1. AlSb (space group F-43m): r2SCAN meta-GGA magnetic moment 0.00 μB per atom
2. AuBi2 (space group Pa-3): r2SCAN+rVV10 bulk modulus 75 GPa
3. Li<sub>2</sub>CuSn(3 3 1) surface (space group F-43m, no. 216): r2SCAN meta-GGA surface energy 0.82 J/m²
4. cesium tetrafluoroaluminate (space group P-62m, no. 189): a fit to the RPA's screening (on r2SCAN's bands) inverse range of the screening 1.41 Å⁻¹